crystal & symmetry & method & bulk modulus B [GPa] \\
\hline
GaIn4P4As & Imm2 & LDA & 71 \\
ZnHg2STe2 & P3m1 & PBE & 39 \\